First-principles data

Within r²SCAN+rVV10, the reaction C3H8(g) → CH(CH3)2* + H* (dissociative adsorption; CH(CH3)2 goes to the In adatom and H to the In rest atom) at an adatom and the nearest rest atom (bare In and bare In) on clean InN(0001) with a 2×2 In-adatom reconstruction (lateral cell area of 1.30 nm²) (remark: this method missed its lab check on barriers; the path was followed in a higher electronic state) is found to have an E_TS − E(separated reactants) of 1.36 eV and an activation energy for the back reaction of 1.45 eV.